Computed values

compound & space group & case & method & strain energy Es [meV per atom] & longitudinal stress in uniaxial tension (+) or compression (−) [GPa] \\
\hline
Cs2SnI6 & Fm-3m, cubic & [001] axis strained uniaxially by +1% & PET-OMAD-S (machine-learned potential) & 0.141 & 0.106 \\